DFT results

Compound & Space group & Theory & Remark & Result \\
\hline
Ti3SnO8 & P2 & r2SCAN & - & formation energy -2.94 eV per atom \\
Pnnm CrB4(001) on I4/mcm KInTe2(100) & - & r²SCAN+rVV10 with HSE06 band edges & this method failed a lab check: a barrier's change between two metals on one substrate & electron barrier 0.310 eV; hole barrier 1.30 eV \\
cubic CaF$_{2}$(111)/hexagonal MoTe$_{2}$(0001) interface & - & r²SCAN+rVV10 with HSE06 band edges & - & valence offset (film less substrate) -4.12 eV; conduction offset (film less substrate) 4.16 eV \\
cubic TaN(100)/rhombohedral SrZrN$_{2}$(10-14) interface & - & r²SCAN+rVV10 & - & shortest distance across 1.98 Å; interface dipole 1.04 eV \\
Ti-Al-Sn compound Ti$_{6}$AlSn & P2$_{1}$/m, #11 & r2SCAN & - & bulk modulus 108 GPa \\
orthorhombic LaAsTe(101)/cubic MgO(100) interface & - & r²SCAN+rVV10 with HSE06 band edges & - & valence offset (film less substrate) 3.12 eV; conduction offset (film less substrate) -3.12 eV \\
orthorhombic Zr$_{2}$Se(100)/monoclinic ZrSe$_{3}$(001) interface & - & r²SCAN+rVV10 & - & shortest distance across 2.60 Å; interface dipole -0.953 eV \\
cubic GaAs(110)/monoclinic Pb$_{2}$O$_{3}$(100) interface & - & r²SCAN+rVV10 & - & work of separation 1.06 J/m²; shortest distance across 1.75 Å; interface dipole -0.166 eV \\